r2SCAN meta-GGA predicts that the Ni-Pt compound Ni<sub>2</sub>Pt (Cmcm) has an unscreened Drude plasma energy of 5.60 eV, a lowest principal unscreened plasma frequency of 5.48 eV, a −ε<sub>1</sub>/ε<sub>2</sub> at 633 nm of 0.60, a solar absorptance of an opaque sample of 28 %, a T<sub>lum</sub> (film thickness 10 nm) of 18 % and a bandwidth of hyperbolic dispersion of 0.00 eV.
r2SCAN meta-GGA gives the praseodymium osmium silicide PrOs<sub>2</sub>Si<sub>2</sub> (I4/mmm) an unscreened Drude plasma energy of 4.72 eV, a lowest principal unscreened plasma frequency of 3.99 eV, a position of the lowest plasmon resonance of 17.64 eV, a solar absorptance of an opaque sample of 49 %, a T<sub>lum</sub> (film thickness 10 nm) of 40 % and a bandwidth of hyperbolic dispersion of 0.00 eV.
r2SCAN meta-GGA gives the Ca-Pt-In compound CaPt<sub>4</sub>In (F-43m) an unscreened Drude plasma energy of 3.93 eV, a solar absorptance of an opaque sample of 40 %, a T<sub>lum</sub> (film thickness 10 nm) of 17 % and an average imaginary part of the interband relative permittivity (800–2500 nm) of 46.
r²SCAN+rVV10 predicts that the lanthanum palladium antimonide La<sub>3</sub>Pd<sub>2</sub>Sb<sub>4</sub> (C2/m) has an unscreened Drude plasma energy of 2.57 eV, a lowest principal unscreened plasma frequency of 2.21 eV, a position of the lowest plasmon resonance of 13.64 eV, a solar absorptance of an opaque sample of 51 %, a T<sub>lum</sub> (film thickness 10 nm) of 30 % and a bandwidth of hyperbolic dispersion of 0.00 eV.
r2SCAN meta-GGA gives the yttrium palladium platinum silicide Y<sub>2</sub>Pd<sub>2</sub>Pt<sub>4</sub>Si (I4/mmm) an unscreened Drude plasma energy of 3.93 eV, a lowest principal unscreened plasma frequency of 3.59 eV, a position of the lowest plasmon resonance of 11.20 eV, a −ε<sub>1</sub>/ε<sub>2</sub> at 633 nm of 0.08, a solar absorptance of an opaque sample of 41 % and a T<sub>lum</sub> (film thickness 10 nm) of 22 %.
r2SCAN meta-GGA gives the Nb-Ni-Pt compound Nb<sub>2</sub>Ni<sub>3</sub>Pt<sub>4</sub> (C2/m) an unscreened Drude plasma energy of 3.36 eV, a lowest principal unscreened plasma frequency of 2.66 eV, a position of the lowest plasmon resonance of 23.86 eV, a solar absorptance of an opaque sample of 39 %, a T<sub>lum</sub> (film thickness 10 nm) of 13 % and a bandwidth of hyperbolic dispersion of 0.00 eV.
r2SCAN meta-GGA predicts that Sr2Pd4CuGe3 (P-4m2) has an unscreened Drude plasma energy of 4.79 eV, a lowest principal unscreened plasma frequency of 3.60 eV, a position of the lowest plasmon resonance of 12.73 eV, a −ε<sub>1</sub>/ε<sub>2</sub> at 633 nm of 0.81, a solar absorptance of an opaque sample of 35 % and a T<sub>lum</sub> (film thickness 10 nm) of 43 %.
r2SCAN meta-GGA gives Ti2TaMo3 (Cmmm) an unscreened Drude plasma energy of 7.08 eV, a lowest principal unscreened plasma frequency of 6.63 eV, a position of the lowest plasmon resonance of 10.90 eV, a −ε<sub>1</sub>/ε<sub>2</sub> at 633 nm of 0.12, a solar absorptance of an opaque sample of 32 % and a T<sub>lum</sub> (film thickness 10 nm) of 25 %.